* AsSbBrCl2I3, sheet: PBE (remark: doubtful) conduction band minimum below the vacuum level 4.1 eV
* Cs3CoF6 [Fm-3m]: r2SCAN (remark: not the ground state) highest spin moment of any atom 3.116 μB
* Sr4Sn2BiSbP4 [I4mm]: PBE+D3(BJ) cell volume per atom 29 Å^3/atom
* Ta2W4CN5 [Cm]: PBEsol cell volume per atom 10 Å^3/atom